Crystal	Space group	Method	Temperature coefficient of the phonon-limited resistivity at 300 K (r2SCAN, with any spin-orbit correction) [% per K]
TiTa2C3	Immm	Ziman's formula (on r²SCAN's electron-phonon coupling, with PBEsol's spin-orbit correction)	0.434
MAX-phase AlHf2C	-	Ziman's formula (on r²SCAN's electron-phonon coupling, with PBEsol's spin-orbit correction)	0.388
Sn2Hg2Ba	C2/m	Ziman's formula (on r²SCAN's electron-phonon coupling, with PBEsol's spin-orbit correction)	0.339
hR24-WB3	R-3m	Ziman's formula (on r²SCAN's electron-phonon coupling, with PBEsol's spin-orbit correction)	0.510
Pd5HgZn2	I4/mmm	Ziman's formula (on r²SCAN's electron-phonon coupling, with PBEsol's spin-orbit correction)	0.350
Au4Ag2Ba	I4/mmm	Ziman's formula (on r²SCAN's electron-phonon coupling, with PBEsol's spin-orbit correction)	0.339
CsCl-type HgCa	Pm-3m	Ziman's formula (on r²SCAN's electron-phonon coupling, with PBEsol's spin-orbit correction)	0.340
CaAu2	Imma	Ziman's formula (on r²SCAN's electron-phonon coupling, with PBEsol's spin-orbit correction)	0.341
Au3Pd2Y3	P-62m	Ziman's formula (on r²SCAN's electron-phonon coupling, with PBEsol's spin-orbit correction)	0.344
Zn3PtSr2	Fmmm	Ziman's formula (on r²SCAN's electron-phonon coupling, with PBEsol's spin-orbit correction)	0.346
Y2PPo	R-3m	Ziman's formula (on r²SCAN's electron-phonon coupling, with PBEsol's spin-orbit correction)	0.363
Ta3ZrC4	I4/mmm	Ziman's formula (on r²SCAN's electron-phonon coupling, with PBEsol's spin-orbit correction)	0.405
IrLaGeSi2	I4mm	Ziman's formula (on r²SCAN's electron-phonon coupling, with PBEsol's spin-orbit correction)	0.377
SnRh2Y2	C2/c	Ziman's formula (on r²SCAN's electron-phonon coupling, with PBEsol's spin-orbit correction)	0.350
Sc4PbTe3	I4/mmm	Ziman's formula (on r²SCAN's electron-phonon coupling, with PBEsol's spin-orbit correction)	0.356
Re7B3	P63mc	Ziman's formula (on r²SCAN's electron-phonon coupling, with PBEsol's spin-orbit correction)	0.368